Computed values

Within r²SCAN, CrB-type yttrium monosilicide is found to have a volume per atom of 21.7 Å3/atom.